## NaBiTe2 in R-3m, (10-14) surface
r2SCAN+rVV10 results
VBM depth below vacuum: 5.0 eV